DFT results

Ir6Ca2Li6As7 in P-6 by r2SCAN+rVV10 -> computed electronic band gap 0.00 eV
ThCu2RaS4 in Cm by DFT-r2SCAN -> D_calc 5.78 g/cm3, E_hull (compound itself excluded from the hull) 33 meV per atom, cohesive energy E_c 4.92 eV per atom
Cu3Nb7O19 in P21 by r2SCAN+U -> magnetization M 0.00 μB/atom
AlPt6Ni in Fm-3m by DFT-r2SCAN -> formation enthalpy -0.39 eV per atom